Simulation summary

1. AsB (Fmm2, orthorhombic): rev-vdW-DF2 unit cell dimension a 3.393 Å, lattice parameter c 5.859 Å, crystallographic density Dx 3.784 g cm⁻³, mean NN distance 1.955 Å [measured: AsB (F-43m): density = 5.22 g/cm³]
2. cubic O3PbTi (Pm-3m, cubic), input space group Pmmm, No. 47: BLYP+U structural energy difference relative to the Pm-3m form 0.00 meV per atom